DFT results

We ran LDA on rhombohedral NaIrS2 (R-3m, No. 166) and found that its calculated direct band gap is 1.047 eV.